crystal, space group, system, functional, remark, result
Ni2CuAl, I4/mmm, -, r2SCAN meta-GGA, -, electrical resistivity at 300 K 4.2 μΩ·cm
YNiBi, P63mc, -, r2SCAN meta-GGA, -, bulk modulus K 86 GPa
GaSn9, I-4, (110) surface, r2SCAN meta-GGA, -, E_surf 0.67 J m⁻²
monoclinic Sc-Zr-Os compound ScZr4Os5, C2/m, -, r2SCAN meta-GGA, -, atomic volume 17.3 Å^3/atom
tetragonal zinc molybdenum oxide Zn4MoO5, P4_2/mmc, temperature: 300, r2SCAN+U, without scattering by spins, "lattice thermal conductivity along the most conductive direction at 300 K (BTE, r2SCAN+U) 23.83 W m⁻¹ K⁻¹; orientation-averaged κph at 300 K with all elements monoisotopic (Boltzmann transport, r2SCAN with a Hubbard U correction) 24.53 W m⁻¹ K⁻¹; r2SCAN+U phonon thermal conductivity in the a direction at 300 K from Boltzmann transport theory 23.83 W m⁻¹ K⁻¹; b-axis κL at 300 K from the phonon BTE with r2SCAN+U 23.83 W m⁻¹ K⁻¹; κL along c at 300 K (r2SCAN+U, phonon BTE) 19.77 W m⁻¹ K⁻¹"
TcAlGe, P4/mmm, temperature: 300, r2SCAN meta-GGA, "without scattering by electrons; metallic, and in good metals electrons carry most of the heat; the lattice part leaves out scattering by electrons, so may be too high", "max. principal κL (300 K, BTE, r2SCAN) 14.49 W m⁻¹ K⁻¹; mean κ_lat at 300 K with no phonon–isotope scattering (r2SCAN phonon BTE) 13.49 W m⁻¹ K⁻¹; lattice thermal conductivity along the a axis at 300 K from the Boltzmann transport equation with r2SCAN 14.49 W m⁻¹ K⁻¹; κph(300 K) parallel to b from the Peierls–Boltzmann equation at the r²SCAN level 14.49 W m⁻¹ K⁻¹; c-axis lattice thermal conductivity at 300 K from the Boltzmann transport equation with r2SCAN 9.41 W m⁻¹ K⁻¹"
cubic lanthanum molybdenum oxide La4Mo6O19, I23, -, "a learned potential, quasi-harmonic to first order, on a structure that the potential relaxed and DFT didn't", -, linear thermal expansion coefficient αc at 300 K calculated with a machine learning interatomic potential 9.0 ×10⁻⁶ K⁻¹
hexagonal tungsten phosphide (WP), P-6m2, spin-orbit: if heavy, "the Boltzmann equation for a metal (r2SCAN, scaled by Ziman's formula, with PBEsol's spin-orbit correction)", -, "ρph(77 K) from Ziman's formula (r2SCAN, with any SOC correction) 1.39 μΩ·cm"